ωB97X-D3(BJ) predicts that gaseous ZnEt(iPr)⁺ (doublet, cation of: ethyl(isopropyl)zinc) has a shortest central atom–ligand distance d(Zn–C) of 1.982 angstrom, a largest Zn–C separation between centre and ligand of 2.151 angstrom and a C–Zn–C angle of 179 °.

PBE0-D3(BJ) predicts that gaseous [Zn(vinyl)2]2 has a shortest Zn-C distance, centre to ligand of 1.919 angstrom, a longest Zn–C distance from central atom to ligand of 1.953 angstrom, an intrinsic atomic orbital partial charge on the central zinc of 1.24 e, a net Bader charge on the Zn center of 0.88 e and a separation of the two central atoms of 3.006 angstrom.

ωB97X-D3(BJ) predicts that gaseous Zn(allyl)Cl (name: (allyl)chlorozinc) has a shortest central atom–ligand distance d(Zn–C) of 1.941 angstrom, a largest Zn–C separation between centre and ligand of 3.739 angstrom, a distance between Zn and Cl of 2.106 angstrom and a Cl-Zn-allyl angle of 153 degrees.

ωB97X-D3(BJ) predicts that gaseous ZnMe(iBu) (name: isobutyl(methyl)zinc) has a shortest central atom–ligand distance d(Zn–C) of 1.946 angstrom, a largest Zn–C separation between centre and ligand of 1.957 angstrom and a C–Zn–C angle of 180 °.

ωB97X-D3(BJ) predicts that gaseous ZnEt2(NMe3)⁺ (doublet, cation of: diethyl(trimethylamine)zinc) has a shortest central atom–ligand distance d(Zn–C) of 1.964 angstrom, a largest Zn–C separation between centre and ligand of 2.268 angstrom, a distance between Zn and N of 2.028 angstrom, a C–Zn–C angle of 107 °, a C-Zn-N bond angle (min.) of 106 ° and a widest C–Zn–N angle of 146 °.

ωB97X-D3(BJ) predicts that gaseous ZnMe2(thf)⁺ (doublet, cation of: dimethyl(tetrahydrofuran)zinc) has a shortest central atom–ligand distance d(Zn–C) of 1.959 angstrom, a largest Zn–C separation between centre and ligand of 2.198 angstrom, a distance between Zn and O of 1.950 angstrom, a C–Zn–C angle of 107 °, a C-Zn-O bond angle (min.) of 106 ° and a widest C–Zn–O angle of 147 °.

ωB97X-D3(BJ) predicts that gaseous ZnCpEt⁻ (doublet, rearranged, anion of: (cyclopentadienyl)(ethyl)zinc) (remark: the ion is at best metastable) has a shortest Zn–C distance of 2.030 angstrom.

ωB97X-D3(BJ) gives gaseous Zn(MeCp)⁻ (singlet, rearranged, anion of: (methylcyclopentadienyl)zinc) a shortest Zn–C distance of 2.751 angstrom.

ωB97X-D3(BJ) gives gaseous ZnMe(dmp) (name: (3-dimethylaminopropyl)(methyl)zinc) a shortest central atom–ligand distance d(Zn–C) of 1.965 angstrom, a largest Zn–C separation between centre and ligand of 1.984 angstrom, a distance between Zn and N of 2.285 angstrom, a C–Zn–C angle of 167 °, a C-Zn-N bond angle (min.) of 86 ° and a widest C–Zn–N angle of 107 °.

ωB97X-D3(BJ) gives gaseous ZnEt(iPr) (name: ethyl(isopropyl)zinc) a shortest central atom–ligand distance d(Zn–C) of 1.956 angstrom, a largest Zn–C separation between centre and ligand of 1.964 angstrom and a C–Zn–C angle of 179 °.

ωB97X-D3(BJ) predicts that gaseous ZnMe(iBu)⁺ (doublet, cation of: isobutyl(methyl)zinc) has a shortest central atom–ligand distance d(Zn–C) of 1.956 angstrom, a largest Zn–C separation between centre and ligand of 2.142 angstrom and a C–Zn–C angle of 178 °.

ωB97X-D3(BJ) predicts that gaseous ZnMePh⁻ (doublet, anion of: methyl(phenyl)zinc) (remark: the ion is at best metastable) has a shortest central atom–ligand distance d(Zn–C) of 2.029 angstrom, a largest Zn–C separation between centre and ligand of 2.038 angstrom and a C–Zn–C angle of 125 °.

PBE0-D3(BJ) predicts that gaseous ZnMe(nPr) has a shortest Zn-C distance, centre to ligand of 1.929 angstrom, a longest Zn–C distance from central atom to ligand of 1.942 angstrom, an intrinsic atomic orbital partial charge on the central zinc of 1.16 e and a net Bader charge on the Zn center of 0.81 e.

ωB97X-D3(BJ) gives gaseous Zn(MeCp) (name: (methylcyclopentadienyl)zinc) a shortest central atom–ligand distance d(Zn–C) of 2.299 angstrom and a largest Zn–C separation between centre and ligand of 2.313 angstrom.